DFT results

crystal & space group & system & functional & remark & result & experimental value \\
\hline
CoPd₈ & I4/mmm & - & PET-OMat-S (machine-learned potential) & - & formation energy 0.00 eV per atom & - \\
MoRu₂ & - & (0001)-oriented film, about 13 Å thick, with Co for the outermost Ru & LDA & doubtful & work function 4.70 eV & - \\
InGa2As3 & C2221 & - & BEEF-vdW & doubtful: the gap is so narrow that the bands may be crossed or inverted & computed band gap 0.10 eV & - \\
iron disilicide (FeSi₂) & P4/mmm & Ru(Si), 1 in 16 & optB88-vdW & - & substitution energy 0.68 eV & - \\
LiScIrSb & F-43m & - & r2SCAN+D3(BJ)-ATM & - & hole mass (harmonic mean over directions) 0.302 m_e & - \\
TiAgF6 & P-1 & neutral Cu interstitial, 32-atom cell, from the pure elements & r²SCAN & - & formation energy -2.15 eV & - \\
lithium hafnium chloride (Li₂HfCl₆) & R-3 & 2D sheet, 3 layers & r2SCAN+D3(BJ)-ATM & - & ionization potential 8.46 eV & - \\
Al7P6As & R3m & - & HSE & - & computed widest gap near the Fermi level 1.994 eV; computed gap between filled and empty levels 1.994 eV & - \\
W₅Ir₄Ni(110) & P4/mmm & 5.8 Å film & HSE & - & work function 4.69 eV & - \\
InScO₃ & R3m & V(Sc)⁰, 35-atom cell, from the pure elements & GGA-PBEsol & - & formation energy 13.33 eV & - \\
Fr2KNiF6 & I4/mmm & neutral Ni interstitial, 30-atom cell, from the pure elements & r²SCAN & doubtful: it includes the strain energy of another functional's geometry & formation energy -0.29 eV & - \\
CsKPdH4 & I-4m2 & (100) surface, 15.2 Å film & r2SCAN+D3(BJ)-ATM & doubtful: it includes the strain energy of another functional's geometry & surface energy 0.20 J/m² & - \\
NbRu3Co2Al4 & P4mm & (110) surface, 4.2 Å film & r²SCAN & doubtful & work function 4.58 eV & - \\
Ba₃Si₂As₄(001) & C2/c & 9.7 Å film & r²SCAN & - & ionization potential 3.84 eV & - \\
Pt₂NiAgCu₈ & P2/m & V(Cu)⁰ (site 5 of 5), 24-atom cell & GGA-PBEsol & - & density of states within about 0.4 eV of the Fermi level 0.615 states/eV per atom & - \\
B19 VPt & Pmma & (001) surface, 19.0 Å film & rev-vdW-DF2 & doubtful: it includes the strain energy of another functional's geometry & surface energy 2.43 J/m² & - \\
TiNb₂TaC₄ & P4/mmm & V(C)⁰ (next to 4 Nb and 2 Ta), 32-atom cell & GGA-PBEsol & - & density of states within about 0.4 eV of the Fermi level 0.327 states/eV per atom & - \\
YPtSn & P-62m & (10-10) surface, 12.9 Å film & LDA & - & work function 3.62 eV & - \\
Pt₁₃Ni₃ & Amm2 & Au(Ni) (next to 2 Ni and 10 Pt), 1 in 6 & r²SCAN & - & density of states within about 0.4 eV of the Fermi level 1.135 states/eV per atom; spin polarisation near the Fermi level -25.03 %; net spin moment of the cell 11.92 μB; largest spin moment on one atom 1.104 μB & - \\
InGaAl8As8Sb2 & Pm & - & MACE-MPA-0+D3(BJ) (machine-learned potential) & - & volume 24.3 Å³ per atom & - \\
Hf₃ZrS₄Se₄ & P2/m & - & HSE06+D3(BJ) & - & computed widest gap near the Fermi level 1.190 eV; computed gap between filled and empty levels 1.190 eV & - \\
Pd₃Si & I-4 & - & r²SCAN & - & formation energy -0.59 eV per atom & Pd3Si (Pnma): formation enthalpy -253 kJ/mol (298 K) \\
Ti₅Si₃O & P6₃/mcm & V(O)⁰, 36-atom cell & OFR2 & - & density of states within about 0.4 eV of the Fermi level 0.567 states/eV per atom & - \\
TaSn3S4Se4 & P2/m & neutral Se vacancy (next to 3 Sn), 24-atom cell, from the pure elements & HSE06+D3(BJ) & doubtful: it includes the strain energy of another functional's geometry & formation energy 2.27 eV & - \\